DFT results

Q: What does DFT-PBE give for Ge2SnSiO8 [Pm] (remark: doubtful: it includes the strain energy of another functional's geometry)?
A: The energy of mixing from GeSiO4 and GeSnO4 in the Pmn21 structure is 39.68 meV/atom.